Simulation summary

In$_{3}$MgAs$_{3}$Te (space group C2/m, no. 12), (001) face by DFT-PBEsol → surface energy γ 0.28 J/m2
Ir$_{16}$ZnSr$_{7}$O$_{48}$ (space group Cm, no. 8), (11-1) face by DFT-r2SCAN (remark: may be polar) → surface energy γ 0.83 J/m2